Calculated properties

When the (11-20) surface of TaNbN2 in P-6m2 (7.3 Å film) is calculated with GGA-PBE, the calculated band gap is 0.00 eV.

When a neutral vacancy on the C sublattice (V_C) (next to 1 Mo, 3 Ta and 2 W) in MoWTa2C4 in Amm2 (24-site supercell, all Δμ = 0 relative to the elemental phases) is calculated with r²SCAN, the formation energy is 1.43 eV.

We ran GGA-PBEsol on the (001) surface of clinopyroxene MgGeO3 in C2/c (5.1 Å film) and found that its surface energy is 1.17 J/m2.

We ran GGA-PBEsol on CsYHgSe3 in Cmcm and found that its calculated smallest direct gap is 1.415 eV. Experimentally, it has a band gap of 2.54 eV (orthorhombic, single crystal, (001) face, measured on (001) crystal face).

We ran SevenNet-l3i5+D3(BJ) (machine-learned potential) on In2SiGeO7 in Cm and found that its bulk modulus is 129 GPa.

When a (100)-oriented tetragonal zirconium trialuminide surface (8.0 Å thick film) is calculated with r²SCAN, the work function is 4.32 eV. Measurements on ZrAl3 (phase not stated) find a work function of 3.31 eV (1400 K, approximate).

We ran GGA-PBE on ordered In0.5Ga0.5N in R-3m and found that its lattice constant a is 3.175 Å, its lattice constant c is 15.63 Å, its density is 7.761 g/cm³, its mean distance to the nearest neighbour is 2.215 Å and its shortest distance between two atoms is 2.179 Å.

We ran revPBE on Si substituting for Ga (site 6 of 6) in Ga6AsSb5 in Cm (1 in 18) (remark: doubtful: it includes the strain energy of another functional's geometry) and found that its substitution energy is 1.09 eV.